First-principles data

At the HSE06-D3(BJ)//r2SCAN+rVV10 level, the etch step (*O)3Si(OH) + HF(g) + NH3(g) → (*O)3SiF + H2O(g) + NH3(g) (HF replacing OH, with NH3 as the proton's relay) on amorphous SiO2 surface with 1.4 free OH/nm² (at the Si that starts bonded to O at 1.62, O at 1.63, O at 1.65 and O at 1.66 Å, whose 1.62 Å bond breaks, 1.45 nm² cell) (remark: not checked against measurements; one patch of a glass that a learned potential made; one site of one small amorphous model; the surface is metastable, as it has a lower form) shows a pre-reaction coadsorption energy of the two molecules (negative values indicate binding) of -1.43 eV, an E_rxn (non-interacting products minus non-interacting reactants) of -0.36 eV, an adsorbed product complex energy with respect to the isolated reactants of -0.81 eV and an E_des (both gaseous products together) of 0.45 eV. According to RPBE//r2SCAN+rVV10, the etch step (*N)2Si(OH)2 + H2O(g) + H2O(g) → (*N)Si(OH)3 + *NH + H2O(g) (H2O breaking the Si-N back bond, with a second H2O as the proton's relay; once the site has reacted with 1 H2O) on NH2/NH-terminated β-Si3N4(10-10) (4.5 NH2/nm², 4.5 NH/nm²) (1.32 nm² cell) (remark: not checked against measurements) has a pre-reaction coadsorption energy of the two molecules (negative values indicate binding) of -0.60 eV, an E_rxn (non-interacting products minus non-interacting reactants) of 0.36 eV, an E(separated products) − E(separated reactants) at the best site found of -0.02 eV and an adsorbed product complex energy with respect to the isolated reactants of 0.24 eV. At the r2SCAN+rVV10 level, the etch step *ZrF2 + *O + HF(g) + H2O(g) → *ZrF2-F + *O-H + H2O(g) (HF splitting its H-F bond over ZrF2 and O, with H2O as the proton's relay) on fluorinated monoclinic ZrO2(001), with 7.5 bridging F per nm² (1.07 nm² cell) (remark: not checked against measurements) shows a pre-reaction coadsorption energy of the two molecules (negative values indicate binding) of -1.99 eV, an E_rxn (non-interacting products minus non-interacting reactants) of -1.53 eV, an adsorbed product complex energy with respect to the isolated reactants of -2.20 eV and an energy required to desorb the volatile reaction product of 0.68 eV. According to r2SCAN+rVV10, the etch step *Zn + *OH + HF(g) + H2O(g) → *Zn-F + H2O(g) + H2O(g) (HF turning OH into H2O, with H2O as the proton's relay) on hydroxylated wurtzite ZnO(10-10), with 3.0 terminal OH, 3.0 bridging OH and 3.0 H2O per nm² (1.34 nm² cell) (remark: not checked against measurements) has a pre-reaction coadsorption energy of the two molecules (negative values indicate binding) of -1.43 eV, an E_rxn (non-interacting products minus non-interacting reactants) of -0.34 eV, an adsorbed product complex energy with respect to the isolated reactants of -1.50 eV and an E_des (both gaseous products together) of 1.16 eV. According to r2SCAN+rVV10, the etch step (*Si)3SiBr + H2O(g) + H2O(g) → (*Si)3Si(OH) + HBr(g) + H2O(g) (H2O replacing Br, with a second H2O as the proton's relay) on Br-terminated Si(111) (one Br per surface Si atom) (1.15 nm² cell) (remark: not checked against measurements) has a pre-reaction coadsorption energy of the two molecules (negative values indicate binding) of -0.54 eV, an E_rxn (non-interacting products minus non-interacting reactants) of 0.06 eV, an adsorbed product complex energy with respect to the isolated reactants of -0.76 eV and an E_des (both gaseous products together) of 0.82 eV. At the rev-vdW-DF2//r2SCAN+rVV10 level, the etch step *GaF + *NH + HF(g) + H2O(g) → *GaF-F + *NH-H + H2O(g) (HF splitting its H-F bond over GaF and NH, with H2O as the proton's relay) on GaN(10-10), with one F on each top Ga and one H on each top N (0.99 nm² cell) (remark: not checked against measurements) shows a pre-reaction coadsorption energy of the two molecules (negative values indicate binding) of -1.23 eV, an E_rxn (non-interacting products minus non-interacting reactants) of 0.89 eV, an adsorbed product complex energy with respect to the isolated reactants of 0.21 eV and an energy required to desorb the volatile reaction product of 0.68 eV.